DFT results

crystal, system, method, remark, calculated doping-induced band gap change between the host-like band edges [eV]
ZnSe (F-43m) with Al on 1.56% of the Zn sites (3.4×10²⁰ cm⁻³), "periodic array of neutral dopants, at the undoped r2SCAN lattice, no spin-orbit coupling", DFT-r2SCAN, the same calculation in HSE06 missed its lab check, -0.012